crystal; symmetry; case; functional; remark; result
SrZrO3; Cmcm; -0.75% biaxial strain in the (001) plane; DFT (PBEsol); -; "distance from strontium to the furthest atom in its first coordination sphere 3.076 Å; strain along the (001) plane normal 0.616 %"
orthorhombic Cu2O3Sr; Cmmm; at 3 GPa; r2SCAN meta-GGA; -; "distance from strontium to the furthest atom in its first coordination sphere 2.599 Å; relative change in volume ΔV/V0 -3.118 %"
orthorhombic BiO6Sr2Ta; Pmm2; at 8 GPa; DFT (PBEsol); -; "distance from strontium to the furthest atom in its first coordination sphere 2.980 Å; relative change in volume ΔV/V0 -9.756 %"
orthorhombic O9Sn2Sr3Zr; Cmmm; -1% biaxial strain in the (010) plane; DFT (PBEsol); -; "distance from strontium to the furthest atom in its first coordination sphere 2.958 Å; strain along the (010) plane normal 0.724 %"
CsRbSr2Cl6; Amm2; +0.5% biaxial strain in the (001) plane; r2SCAN meta-GGA; -; "distance from strontium to the furthest atom in its first coordination sphere 2.926 Å; strain along the (001) plane normal -0.814 %"
orthorhombic Ba3O12Sn4Sr; Pmm2; +1.2% uniaxial strain along [100]; DFT (PBEsol); -; "distance from strontium to the furthest atom in its first coordination sphere 3.211 Å; mean lateral strain ε_lat -0.276 %"
BaSrZr2O6; Amm2; -0.5% uniaxial strain along [001]; DFT (PBEsol); -; "distance from strontium to the furthest atom in its first coordination sphere 3.162 Å; mean lateral strain ε_lat 0.138 %"
orthorhombic BaO9Ru3Sr2; Cmmm; -; DFT (PBE); -; distance from strontium to the furthest atom in its first coordination sphere 2.838 Å
monoclinic C6Nb2SrTa; Cm; -3.6% biaxial strain in the (010) plane; DFT (PBE); -; "distance from strontium to the furthest atom in its first coordination sphere 2.779 Å; strain along the (010) plane normal 3.842 %"
orthorhombic BaO6Ru2Sr; Amm2; +0.8% uniaxial strain along [100]; DFT (PBEsol); -; "distance from strontium to the furthest atom in its first coordination sphere 2.604 Å; mean lateral strain ε_lat -0.263 %"
Sr3Ge2As4; P21/c; +1% biaxial strain in the (001) plane; DFT (PBEsol); -; "distance from strontium to the furthest atom in its first coordination sphere 3.694 Å; strain along the (001) plane normal -0.886 %"
orthorhombic Ba2O9SrTi3; Amm2; -1.5% uniaxial strain along [100]; r2SCAN meta-GGA; -; "distance from strontium to the furthest atom in its first coordination sphere 3.011 Å; mean lateral strain ε_lat 0.618 %"
orthorhombic HfO6Sr2Ti; Amm2; +1.5% biaxial strain in the (100) plane; DFT (PBE); -; "distance from strontium to the furthest atom in its first coordination sphere 3.322 Å; strain along the (100) plane normal -0.858 %"
SrHfO3; Imma; -; DFT (PBEsol); -; distance from strontium to the furthest atom in its first coordination sphere 2.615 Å
tetragonal CaO6SrTi2; P4mm; +3.6% biaxial strain in the (001) plane; DFT (PBEsol); doubtful; distance from strontium to the furthest atom in its first coordination sphere 2.825 Å
monoclinic O12Ru2Sr6Zn; C2/m; +1.2% biaxial strain in the (001) plane; DFT (PBEsol); -; "distance from strontium to the furthest atom in its first coordination sphere 2.927 Å; strain along the (001) plane normal -0.917 %"